DFT results

Within RPBE, O at a vacancy of W near W on Si's site in tetragonal Si3 W5 [I4/mcm] (replacing one 8h Si atom) (remark: not checked against measurements; may not be converged with the cell's size) is found to have a formation energy relative to that of off-center O on Si's site, at the 8h Si site of -0.53 eV.